| compound | space group | case | theory | remark | result |
|---|---|---|---|---|---|
| β-gallium oxide | C2/m, monoclinic | complex formed by hafnium on the gallium site and an oxygen self-interstitial, lowest-energy configuration for each charge state | HSE06 | not checked against measurements | (+1/-1) charge transition level above the VBM at -1.5% hydrostatic volume change 2.461 eV; (+1/-1) charge transition level above the VBM at +1.5% hydrostatic volume change 2.402 eV; ε(+1/-1) − E_VBM at +2% biaxial (001) strain 2.236 eV; (+1/-1) charge transition level above the VBM at -1% strain under uniaxial stress along [100] 2.444 eV; (+1/-1) charge transition level above the VBM at +1% strain under uniaxial stress along [100] 2.415 eV |
| OH-covered a-SiO2 with 4.1 OH nm⁻² | - | reaction O-H* + O-TiI3* → (O)2TiI2* + HI (later ligand exchange; following O-H* + TiI4 → O-TiI3* + HI; the grafted Ti is bonded to one O and one OH of the surface), lateral cell area of 1.45 nm² | rev-vdW-DF2//r²SCAN+rVV10 | not checked against measurements; one patch of a glass that a learned potential made | energy of reaction to the separated products 0.31 eV; ΔE(ads. products), pre-desorption reaction energy 0.07 eV; energy cost of desorbing the gaseous product from the surface 0.24 eV |
| a single Mg adatom at a B step (with a triangular microfacet) of Cu(111) | - | - | PBEsol | the same calculation in r2SCAN+rVV10 missed its lab check on metal adatoms | adsorption energy of the adatom attached to the step from the lower terrace, free-atom reference (negative = bound) -2.556 eV |
| Ti-site Rh in amorphous Ti42C17N41 | - | unweighted average over sites | PBEsol on r²SCAN geometries | not checked against measurements; a learned potential made the glass; only 1 site gave a value; sites were chosen for an easy hop of the host's atom | binding energy with an adjacent titanium vacancy, positive when binding is favorable 0.47 eV; ΔQ relative to Ti self-diffusion (ΔE_m − E_b, vacancy mechanism, E_b > 0 for attraction) -0.47 eV |
| hydroxylated ZrO2(-111) of the monoclinic phase, with 4.5 bridging OH groups per nm² | - | reaction O-AlMe(OiPr)* + H2O → O-Al(OH)(OiPr)* + CH4 (co-reactant's ligand exchange; following O-H* + AlMe2(OiPr) → O-AlMe(OiPr)* + CH4; the grafted Al is bonded to two O of the surface), lateral cell size 1.33 nm² | transition-state theory on rev-vdW-DF2//r²SCAN+rVV10 | r2SCAN+rVV10 missed its lab check on barriers; a higher saddle may lie on the way; the barrier may be largely the molecule's release from another site | log10 of the number of barrier crossings per second per free site from the gas at 1 Torr and 300 °C 0.0; log10 of the number of barrier crossings per second per free site from the gas at 1 Torr and 400 °C 0.2; log10(k/s⁻¹) from the adsorbed state at 100 °C -3.7; log10(k/s⁻¹) from the adsorbed state at 200 °C -0.3; log10(k/s⁻¹) from the adsorbed state at 300 °C 2.0; log10(k/s⁻¹) from the adsorbed state at 400 °C 3.5 |
| paired Nb_Mo and C_S substitutionals at adjacent sites in free-standing monolayer 2H-MoS2 | - | - | dielectric-dependent range-separated hybrid r²SCAN | a charge is only barely stable; such values missed their lab check | trap level E_t − E_v (-/2-) 2.74 eV; trap depth E_c − E_t (-/2-) 0.01 eV; (-1/-2) charge transition level relative to the vacuum level -3.92 eV |
| ZnTe (zinc telluride) | F-43m, cubic | fully relaxed (111)[-1-12] shear deformation | r²SCAN | - | deformation energy (1.4% strain in shear) 0.4 meV atom⁻¹; deformation energy (3.5% strain in shear) 2.3 meV atom⁻¹; deformation energy (7% strain in shear) 9.3 meV atom⁻¹; deformation energy (10.5% strain in shear) 21.4 meV atom⁻¹; deformation energy (14% strain in shear) 39.0 meV atom⁻¹; deformation energy (17.5% strain in shear) 62.1 meV atom⁻¹ |
| trigonal yttrium oxyfluoride | - | nickel on the yttrium site | HSE06 | a further charge may be stable; the carriers may be the host's own; a charge may not be stable; this method missed its lab check | most positive stable charge 3 e |
| parallel bilayer of CdI2-type ZnCl2 on HfS2 midway between AbC AbC and AbC BcA stacking | - | stacking sequence read from the bottom up, capital letters denote anions, lattice-matched by strain | LDA | not checked against measurements | total energy relative to the AbC AbC-stacked bilayer 16.58 meV per unit cell; distance from the top atomic plane of the lower layer to the bottom atomic plane of the upper layer 3.044 Å; potential step (top vacuum minus bottom vacuum) 102.8 mV |
| Br2 oxidation of the Ge–Ge linkage of GeH2(GeH3)-GeH3 (a molecular model of germanium) in water | - | concerted oxidation with 3 additional explicit waters, etchant concentration 1 mol L⁻¹ | LC-ωPBE-D3(BJ)/SMD//B3LYP-D4 | this method missed its lab check; the change with temperature is unreliable; ωB97M-V's barriers for Ge and SiGe are far above those from measured etch rates | log10 k (Eyring, per bond, k in s⁻¹, 80 °C, 1 M etchant) -6.1 |
| Hf0.5Zr0.5O2:Sr (Pca2₁, 3.12% cation-site substitution, 1.56% of O sites vacant for charge balance) | - | +3% biaxial strain relative to the polar phase's (111) plane, lowest-energy orientation for this phase, one Zr16Hf15SrO63 SQS cell | HSE06 on r²SCAN+rVV10 geometries | not checked against measurements | theoretical energy band gap (counting any defect levels) 5.17 eV |
| hexagonal lanthanum oxide | - | complex formed by interstitial hydrogen and interstitial hydrogen, C_2h configuration in charge state 0 | HSE06 at r²SCAN's lattice | - | H-H bond distance at the defect site 0.747 Å |
| gas-phase dissociative electron attachment e⁻ + 1,2,4,5-C6H2F4 → C6H2F3 (SMILES Fc1[c]cc(F)c(F)c1) + F⁻ | - | parent molecule: 1,2,4,5-tetrafluorobenzene | CCSD(T)//ωB97X-D3(BJ) | not checked against measurements | thermochemical threshold E_th(0 K) 1.96 eV |
| non-crystalline In–Ga–Zn oxide with [In]:[Ga]:[Zn] = 3:1:2 | - | O atom (bonded to 3 In and 1 Zn; 3.79 Å from the defect) at interstitial H (charge -1; as a hydroxyl; nearest metals Ga at 2.3 Å, In at 2.6 Å, In at 2.8 Å, In at 2.8 Å and Ga at 3.0 Å) | r²SCAN | not checked against measurements; a learned potential made the glass; it may ionize in a larger cell; metals trap two of the electrons, and in HSE06 such forms are almost never as stable as charge +1; without the cell's charged background, about 0.2 eV higher per unit of positive charge; with the core hole its sign may differ | initial-state chemical shift of the O 1s binding energy from its mean in the defect-free film 0.03 eV; ΔE_B(O 1s, initial state) with respect to the same site in the defect-free cell -0.06 eV |
| amorphous InGaO_x (In/Ga = 1/5) | - | Ga atom (with a share of the trapped electrons; neighbours O at 1.89, 1.89 and 1.92 Å; nearest metal Ga at 2.45 Å; 2.78 Å from the defect) at interstitial H (charge -1; as a hydroxyl; nearest metals Ga at 2.3 Å, Ga at 2.8 Å, Ga at 2.8 Å, Ga at 2.8 Å and Ga at 3.2 Å) | HSE06 ΔSCF on r²SCAN geometries | not checked against measurements; a learned potential made the glass; the structure isn't a minimum in HSE06; metals trap two of the electrons, and in HSE06 such forms are almost never as stable as charge +1; without the cell's charged background, about 0.2 eV higher per unit of positive charge | Ga 2p core-level binding energy shift relative to the Ga average in the defect-free film -0.98 eV |
| w-Zn0.67Mg0.33O with 4.17% Ga and 2.08% compensating vacancies on the cation sublattice | - | unstressed, one Zn29Mg16Ga2O48 SQS, uniform polarity inversion across the flat-layer hexagonal state | LDA | the same calculation in r2SCAN+rVV10 missed its lab check; real films switch at far lower fields | homogeneous-switching coercive field from the path's steepest slope, forward 10.7 MV/cm; intrinsic coercive field from the maximum slope of the switching path, backward 9.2 MV/cm |
| bare (001) surface of C54-TiSi2 | - | surface Ti atom (bonded to 7 Si, and to O and C of the adsorbate; level with the adsorbate-free surface's top heavy atom) beside intact adsorbed COS, at a coverage of 0.64/nm² | r²SCAN+rVV10 | the thin slab distorts; the surface is metastable, as it has a lower form; partly dissociated, with a bond stretched by over 18% | smallest bonded Ti–Si distance 2.56 Å; maximum Ti–Si bond length 3.03 Å; interatomic distance of the Ti-O bond (substrate to adsorbate) 1.98 Å; interatomic distance of the Ti-C bond (substrate to adsorbate) 2.20 Å |
| gas-phase reaction BCl2NH2 + NH3 → BCl(NH2)2 + HCl | - | - | transition-state theory with Eckart tunneling on ωB97M-V//ωB97X-D3(BJ) | this method missed its lab check on rates | high-pressure-limit log₁₀(reaction efficiency per collision) at 100 °C -9.2; high-pressure-limit log₁₀(reaction efficiency per collision) at 200 °C -8.1; high-pressure-limit log₁₀(reaction efficiency per collision) at 300 °C -7.4; high-pressure-limit log₁₀(reaction efficiency per collision) at 400 °C -6.9 |
| aqueous cleavage of the Si-O bond of Si-OH at a bridgehead of the cage Si(OSiH2O)3SiH (a cluster model of SiO2) by OH⁻ | - | associative attack at 1 molar etchant, with 3 more water molecules included explicitly | PBE0-D3(BJ)/SMD//B3LYP-D4 | this method missed its lab check | Δ‡G at 25 °C (greatest increase from the reactants or any preceding local minimum) 71.7 kJ mol⁻¹; log10 k (Eyring, per bond, k in s⁻¹, 25 °C, 1 M etchant) 0.2 |
| HfSiO4 | I41/amd | Ti on Hf's site next to a vacancy of O, charge -2, spin 1, about Cs symmetry, nucleus: Si with 3 O at 1.69 to 1.70 Å, 2.85 Å from the atom with the most spin | PBEsol on HSE06 geometries | - | spin density integrated over the atom's Voronoi cell 0.080 electrons |
| SiHF3 adsorbed on Si-terminated ZrSi2(021) (axes c < a < b) | - | - | detailed balance with unit sticking on rev-vdW-DF2 | this method missed its lab check on binding energies | log10 of the desorption rate constant in s⁻¹ at 200 °C 13.4; log10 of the desorption rate constant in s⁻¹ at 300 °C 13.6; log10 of the desorption rate constant in s⁻¹ at 400 °C 13.7 |
| hydroxylated (1-102) surface of α-Al2O3 with OH coverages of 4.1 nm⁻² (terminal) and 4.1 nm⁻² (bridging) | - | surface O atom (bonded to H and Al, and to Si of the adsorbate; donating an H bond to Cl; 0.2 Å above the adsorbate-free surface's top heavy atom) beside reacted SiH2Cl2 (split into ClH2Si (on O) and Cl (on Al)), at a coverage of 0.82/nm² | PBEsol ΔSCF on r²SCAN+rVV10 geometries | its lab check passed, but had no case like this; other products may be lower | E_B(O 1s) (adsorbate-free surface E_vac = 0, calibrated to one experimental line) 538.48 eV; O 1s binding energy shift relative to the substrate peak 2.62 eV |
| solid C6H17BClN (SMILES CC[N+]([BH2-]Cl)(CC)CC) | - | molecular crystal, space group P21, 2 formula units per primitive cell | r²SCAN-D4//rev-vdW-DF2 | the same calculation in rev-vdW-DF2 missed its lab check on differences between like compounds; melting and decomposition are ignored | common logarithm of the equilibrium vapor pressure in Pa at 25 °C 0.4; common logarithm of the equilibrium vapor pressure in Pa at 50 °C 1.6; common logarithm of the equilibrium vapor pressure in Pa at 100 °C 3.5; common logarithm of the equilibrium vapor pressure in Pa at 150 °C 4.9; sublimation point at 1 Torr 335 K |
| VSi2 (vanadium disilicide) | P6_222, hexagonal | one C atom captured by the V monovacancy, carbon with 4 Si and 1 V in its coordination shell | r²SCAN | - | minimum C-Si distance 1.90 Å; minimum C-V distance 2.44 Å; d(C–nearest occupied ideal Si site) 1.60 Å; off-centre distance of C from the nearest V vacancy site 2.5 Å |